First-principles data

Compound; Symmetry; Case; Functional; Remark; Result
Pt2Au; I4/mmm; -; EAM (force field); -; frequency of the lowest Γ-point optical mode (negative values denote imaginary frequencies) 68.92 cm^-1
Zr2Ta2GeSi; P4mm; same cell size and shape as Ta2V2GeSi; DFT (PBEsol); -; frequency of the lowest Γ-point optical mode (negative values denote imaginary frequencies) 94.38 cm^-1
AgMoZr2; P4/mmm; -; DFT (PBEsol); -; "second-order elastic constant C13 106.3 GPa; second-order elastic constant C33 148.3 GPa; second-order elastic constant C44 31.47 GPa; ν_VRH 0.380; v_L (polycrystal) 4.585 km s⁻¹; aggregate shear-wave velocity V_S 2.015 km s⁻¹"
CdSc2Si2; P4/mbm; -; SCAN; -; ΔH_f -0.66 eV/atom
Sn5S2Se3; I4/mmm; on the lattice of Pb5S2Se3; PET-MAD-S 1.6 (machine-learned potential); without LO-TO splitting; highest-frequency Γ mode without LO–TO splitting 215 cm^-1
Be2SrAs2; I4/mmm; -; sX-LDA; -; theoretical band gap 0.92 eV
HfSi5C6; R3; +1.5% biaxial strain in the (0001) plane; CHGNet 0.3.0 (machine-learned potential); -; cell volume per atom 11.2 Å^3/atom
Pb2Zn3CdO8; R-3m; -; HSE06 hybrid DFT; -; theoretical band gap 0.70 eV
CsLiHgSe2; I-4m2; -; PET-MAD-S 1.6 (machine-learned potential); -; "G_VRH 13.37 GPa; VRH-averaged elastic modulus E 33.39 GPa; second-order elastic constant C11 48.80 GPa; second-order elastic constant C12 6.99 GPa; second-order elastic constant C13 12.90 GPa; second-order elastic constant C33 36.39 GPa"
Ru5Ti3; P-6m2; -; PET-OMAD-S (machine-learned potential); -; cell volume per atom 14.1 Å^3/atom
NiFe5; P4/mmm; +3% strain along the [001] axis, no transverse cell relaxation; rev-vdW-DF2; not the ground state; net magnetization 2.15 μB per atom
InMo3; P4/mmm; -; HSE12s; -; "near-Fermi-level density of states (DOS, window half-width ≈ 0.2 eV) 0.454 states/eV per atom; mean Fermi velocity ⟨v_F⟩ 4.073 10⁵ m/s; G_VRH 91.89 GPa; VRH-averaged elastic modulus E 234.8 GPa; second-order elastic constant C11 272.1 GPa; second-order elastic constant C12 145.0 GPa"